DFT results

- (101)-oriented α-cristobalite SiO2 with a single-silanol surface concentration of 4.9 × 10¹⁴ cm⁻², C atom (in a molecule with no bond to the surface; bonded to 2 H, N and C; one of 8 alike) of intact adsorbed Hf(NEt2)4, θ = 0.61 nm⁻²: PBEsol ΔSCF on r²SCAN+rVV10 geometries (remark: its lab check passed, but had no case like this; at best metastable, as a reacted form is lower) C 1s core-level binding energy (CLBE, from the surface's pre-adsorption vacuum level, aligned to one measured peak) 290.99 eV